Simulation summary

[HSE06 + spin-orbit coupling] WMo2Se4S2 [P3m1], electrons: Seebeck coefficient at 600 K (doping 1e+18 per cm³) = -513 μV/K, Seebeck coefficient at 600 K (doping 1e+19 per cm³) = -315 μV/K, Seebeck coefficient at 600 K (doping 1e+20 per cm³) = -126 μV/K, Seebeck coefficient at 600 K (doping 1e+21 per cm³) = -66 μV/K
[HSE06 + spin-orbit coupling] baylissite (K₂Mg(CO₃)₂·4H₂O), p-type carriers (remark: The holes are so heavy that they may hop rather than move in bands, which the calculation assumes): Seebeck coefficient at 600 K (doping 1e+18 per cm³) = 856 μV/K, Seebeck coefficient at 600 K (doping 1e+19 per cm³) = 657 μV/K, Seebeck coefficient at 600 K (doping 1e+20 per cm³) = 459 μV/K, Seebeck coefficient at 600 K (doping 1e+21 per cm³) = 257 μV/K
[HSE06 + spin-orbit coupling] trigonal LaPdSbO₆ [P3̄1c, #163], p-type carriers (remark: The holes are so heavy that they may hop rather than move in bands, which the calculation assumes): Seebeck coefficient at 600 K (doping 1e+18 per cm³) = 844 μV/K, Seebeck coefficient at 600 K (doping 1e+19 per cm³) = 646 μV/K, Seebeck coefficient at 600 K (doping 1e+20 per cm³) = 447 μV/K, Seebeck coefficient at 600 K (doping 1e+21 per cm³) = 249 μV/K
[r2SCAN + spin-orbit coupling] tetragonal Sr₂Ca₂As₂O [I4/mmm, #139], mobile electrons: Seebeck coefficient at 600 K (doping 1e+18 per cm³) = -446 μV/K, Seebeck coefficient at 600 K (doping 1e+19 per cm³) = -254 μV/K, Seebeck coefficient at 600 K (doping 1e+20 per cm³) = -96 μV/K
[HSE06 + spin-orbit coupling] orthorhombic Ca₂ZnBi₂ [Cmc2₁, #36], mobile electrons: Seebeck coefficient at 600 K (doping 1e+18 per cm³) = -23 μV/K, Seebeck coefficient at 600 K (doping 1e+19 per cm³) = -34 μV/K, Seebeck coefficient at 600 K (doping 1e+20 per cm³) = -82 μV/K, Seebeck coefficient at 600 K (doping 1e+21 per cm³) = -41 μV/K
[HSE06 + spin-orbit coupling] Rb2GeSe3 [C2/m], electrons: Seebeck coefficient at 600 K (doping 1e+18 per cm³) = -596 μV/K, Seebeck coefficient at 600 K (doping 1e+19 per cm³) = -398 μV/K, Seebeck coefficient at 600 K (doping 1e+20 per cm³) = -210 μV/K, Seebeck coefficient at 600 K (doping 1e+21 per cm³) = -64 μV/K
[r2SCAN + spin-orbit coupling] CuNbO3 [P21/c], holes (remark: The undoped crystal's own electrons and holes change the coefficient by 10 μV/K or more up to 10¹⁸ per cm³ at 600 K and up to 10²⁰ at 900 K, and the second set's often at heavier doping and lower temperature too. Those values, of which some even have their sign reversed, hang on the gap, and on giving electrons and holes the same relaxation time. r2SCAN usually makes a gap too narrow. HSE06 gives these bands a gap of 1.80 eV): Seebeck coefficient at 600 K (doping 1e+18 per cm³) = 544 μV/K, Seebeck coefficient at 600 K (doping 1e+19 per cm³) = 597 μV/K, Seebeck coefficient at 600 K (doping 1e+20 per cm³) = 402 μV/K, Seebeck coefficient at 600 K (doping 1e+21 per cm³) = 205 μV/K
[HSE06 + spin-orbit coupling] rhombohedral ScInSe₂ [R3m, #160], mobile electrons: Seebeck coefficient at 600 K (doping 1e+18 per cm³) = -125 μV/K, Seebeck coefficient at 600 K (doping 1e+19 per cm³) = -405 μV/K, Seebeck coefficient at 600 K (doping 1e+20 per cm³) = -240 μV/K, Seebeck coefficient at 600 K (doping 1e+21 per cm³) = -105 μV/K
[r2SCAN + spin-orbit coupling] monoclinic C₁₁H₈Cl₂N₂OZn [C2/c, #15], p-type carriers: Seebeck coefficient at 600 K (doping 1e+18 per cm³) = 694 μV/K, Seebeck coefficient at 600 K (doping 1e+19 per cm³) = 496 μV/K, Seebeck coefficient at 600 K (doping 1e+20 per cm³) = 297 μV/K, Seebeck coefficient at 600 K (doping 1e+21 per cm³) = 91 μV/K
[r2SCAN + spin-orbit coupling] rhombohedral CdGa₄As₄Se [R3m, #160], mobile electrons: Seebeck coefficient at 600 K (doping 1e+18 per cm³) = -220 μV/K, Seebeck coefficient at 600 K (doping 1e+19 per cm³) = -86 μV/K
[HSE06 + spin-orbit coupling] trigonal MoSeS (molybdenum sulfoselenide) [P3̄m1, #164], p-type carriers: Seebeck coefficient at 600 K (doping 1e+18 per cm³) = 570 μV/K, Seebeck coefficient at 600 K (doping 1e+19 per cm³) = 372 μV/K, Seebeck coefficient at 600 K (doping 1e+20 per cm³) = 181 μV/K, Seebeck coefficient at 600 K (doping 1e+21 per cm³) = 39 μV/K
[r2SCAN + spin-orbit coupling] RbSc(SO4)2 [P-3m1], electrons: Seebeck coefficient at 600 K (doping 1e+18 per cm³) = -661 μV/K, Seebeck coefficient at 600 K (doping 1e+19 per cm³) = -463 μV/K, Seebeck coefficient at 600 K (doping 1e+20 per cm³) = -268 μV/K, Seebeck coefficient at 600 K (doping 1e+21 per cm³) = -109 μV/K
[HSE06 + spin-orbit coupling] rhombohedral ZnAl₁₀O₁₆ [R3m, #160], mobile electrons: Seebeck coefficient at 600 K (doping 1e+18 per cm³) = -465 μV/K, Seebeck coefficient at 600 K (doping 1e+19 per cm³) = -270 μV/K, Seebeck coefficient at 600 K (doping 1e+20 per cm³) = -104 μV/K
[r2SCAN + spin-orbit coupling] SrSc2O4 [Fd-3m], electrons: Seebeck coefficient at 600 K (doping 1e+18 per cm³) = -636 μV/K, Seebeck coefficient at 600 K (doping 1e+19 per cm³) = -438 μV/K, Seebeck coefficient at 600 K (doping 1e+20 per cm³) = -245 μV/K, Seebeck coefficient at 600 K (doping 1e+21 per cm³) = -88 μV/K
[HSE06 + spin-orbit coupling] orthorhombic NbRhGe [Pnma, #62], mobile electrons: Seebeck coefficient at 600 K (doping 1e+18 per cm³) = 15 μV/K, Seebeck coefficient at 600 K (doping 1e+19 per cm³) = 14 μV/K, Seebeck coefficient at 600 K (doping 1e+20 per cm³) = 12 μV/K, Seebeck coefficient at 600 K (doping 1e+21 per cm³) = -16 μV/K
[r2SCAN + spin-orbit coupling] trigonal LaAlWO₆ [P312, #149], mobile electrons: Seebeck coefficient at 600 K (doping 1e+18 per cm³) = -638 μV/K, Seebeck coefficient at 600 K (doping 1e+19 per cm³) = -440 μV/K, Seebeck coefficient at 600 K (doping 1e+20 per cm³) = -248 μV/K, Seebeck coefficient at 600 K (doping 1e+21 per cm³) = -93 μV/K
[r2SCAN + spin-orbit coupling] alpha-quartz GeO2 [P3121], holes (remark: The holes are so heavy that they may hop rather than move in bands, which the calculation assumes): Seebeck coefficient at 600 K (doping 1e+18 per cm³) = 884 μV/K, Seebeck coefficient at 600 K (doping 1e+19 per cm³) = 686 μV/K, Seebeck coefficient at 600 K (doping 1e+20 per cm³) = 487 μV/K, Seebeck coefficient at 600 K (doping 1e+21 per cm³) = 288 μV/K
[r2SCAN + spin-orbit coupling] monoclinic SbAsO₄ [P2₁/m, #11], mobile electrons: Seebeck coefficient at 600 K (doping 1e+18 per cm³) = -716 μV/K, Seebeck coefficient at 600 K (doping 1e+19 per cm³) = -518 μV/K, Seebeck coefficient at 600 K (doping 1e+20 per cm³) = -323 μV/K, Seebeck coefficient at 600 K (doping 1e+21 per cm³) = -146 μV/K
[HSE06 + spin-orbit coupling] orthorhombic La₂BiInO₇ [Imma, #74], mobile electrons: Seebeck coefficient at 600 K (doping 1e+18 per cm³) = -476 μV/K, Seebeck coefficient at 600 K (doping 1e+19 per cm³) = -281 μV/K, Seebeck coefficient at 600 K (doping 1e+20 per cm³) = -114 μV/K
[HSE06 + spin-orbit coupling] LaTaO4 [I41/a], holes: Seebeck coefficient at 600 K (doping 1e+18 per cm³) = 828 μV/K, Seebeck coefficient at 600 K (doping 1e+19 per cm³) = 630 μV/K, Seebeck coefficient at 600 K (doping 1e+20 per cm³) = 432 μV/K, Seebeck coefficient at 600 K (doping 1e+21 per cm³) = 233 μV/K
[HSE06 + spin-orbit coupling] monoclinic ZnAl₂Se₂S₂ [C2, #5], mobile electrons: Seebeck coefficient at 600 K (doping 1e+18 per cm³) = -443 μV/K, Seebeck coefficient at 600 K (doping 1e+19 per cm³) = -253 μV/K, Seebeck coefficient at 600 K (doping 1e+20 per cm³) = -121 μV/K
[r2SCAN + spin-orbit coupling] ZrOF2 [Pca21], holes: Seebeck coefficient at 600 K (doping 1e+18 per cm³) = 745 μV/K, Seebeck coefficient at 600 K (doping 1e+19 per cm³) = 547 μV/K, Seebeck coefficient at 600 K (doping 1e+20 per cm³) = 350 μV/K, Seebeck coefficient at 600 K (doping 1e+21 per cm³) = 166 μV/K
[r2SCAN + spin-orbit coupling] orthorhombic Sr₂ZnAsP [Cmc2₁, #36], p-type carriers: Seebeck coefficient at 600 K (doping 1e+18 per cm³) = 526 μV/K, Seebeck coefficient at 600 K (doping 1e+19 per cm³) = 332 μV/K, Seebeck coefficient at 600 K (doping 1e+20 per cm³) = 169 μV/K, Seebeck coefficient at 600 K (doping 1e+21 per cm³) = 75 μV/K
[r2SCAN + spin-orbit coupling] ZnCl2 [I-42d], electrons: Seebeck coefficient at 600 K (doping 1e+18 per cm³) = -479 μV/K, Seebeck coefficient at 600 K (doping 1e+19 per cm³) = -284 μV/K, Seebeck coefficient at 600 K (doping 1e+20 per cm³) = -114 μV/K
[HSE06 + spin-orbit coupling] orthorhombic Ba₂SrBi₂ [Cmc2₁, #36], mobile electrons: Seebeck coefficient at 600 K (doping 1e+18 per cm³) = -477 μV/K, Seebeck coefficient at 600 K (doping 1e+19 per cm³) = -284 μV/K, Seebeck coefficient at 600 K (doping 1e+20 per cm³) = -118 μV/K, Seebeck coefficient at 600 K (doping 1e+21 per cm³) = -46 μV/K
[HSE06 + spin-orbit coupling] chalcopyrite In₀.₅Al₀.₅As [I4̄2d, #122], mobile electrons: Seebeck coefficient at 600 K (doping 1e+18 per cm³) = -285 μV/K, Seebeck coefficient at 600 K (doping 1e+19 per cm³) = -120 μV/K, Seebeck coefficient at 600 K (doping 1e+20 per cm³) = -105 μV/K
[r2SCAN + spin-orbit coupling] hexagonal RbLi₂(BH₄)₃ [P6₂22, #180], mobile electrons: Seebeck coefficient at 600 K (doping 1e+18 per cm³) = -496 μV/K, Seebeck coefficient at 600 K (doping 1e+19 per cm³) = -300 μV/K, Seebeck coefficient at 600 K (doping 1e+20 per cm³) = -120 μV/K, Seebeck coefficient at 600 K (doping 1e+21 per cm³) = -27 μV/K
[HSE06 + spin-orbit coupling] Ba2SrGa2As4 [C2/m], holes: Seebeck coefficient at 600 K (doping 1e+18 per cm³) = 88 μV/K, Seebeck coefficient at 600 K (doping 1e+19 per cm³) = 383 μV/K, Seebeck coefficient at 600 K (doping 1e+20 per cm³) = 214 μV/K, Seebeck coefficient at 600 K (doping 1e+21 per cm³) = 69 μV/K
[HSE06 + spin-orbit coupling] Heusler Ru₂NbAl, mobile electrons: Seebeck coefficient at 600 K (doping 1e+18 per cm³) = -79 μV/K, Seebeck coefficient at 600 K (doping 1e+19 per cm³) = -210 μV/K, Seebeck coefficient at 600 K (doping 1e+20 per cm³) = -121 μV/K
[r2SCAN + spin-orbit coupling] triclinic ZnTaO₃ [P1̄, #2], mobile electrons: Seebeck coefficient at 600 K (doping 1e+18 per cm³) = -605 μV/K, Seebeck coefficient at 600 K (doping 1e+19 per cm³) = -408 μV/K, Seebeck coefficient at 600 K (doping 1e+20 per cm³) = -223 μV/K, Seebeck coefficient at 600 K (doping 1e+21 per cm³) = -87 μV/K
[r2SCAN + spin-orbit coupling] triclinic Cd(C₄H₃N₂Cl)₂(SCN)₂ [P1̄, #2], p-type carriers (remark: The holes are so heavy that they may hop rather than move in bands, which the calculation assumes): Seebeck coefficient at 600 K (doping 1e+18 per cm³) = 759 μV/K, Seebeck coefficient at 600 K (doping 1e+19 per cm³) = 561 μV/K, Seebeck coefficient at 600 K (doping 1e+20 per cm³) = 362 μV/K, Seebeck coefficient at 600 K (doping 1e+21 per cm³) = 156 μV/K
[HSE06 + spin-orbit coupling] monoclinic Cu₂GaAlSe₂S₂ [C2, #5], p-type carriers: Seebeck coefficient at 600 K (doping 1e+18 per cm³) = 674 μV/K, Seebeck coefficient at 600 K (doping 1e+19 per cm³) = 477 μV/K, Seebeck coefficient at 600 K (doping 1e+20 per cm³) = 289 μV/K, Seebeck coefficient at 600 K (doping 1e+21 per cm³) = 141 μV/K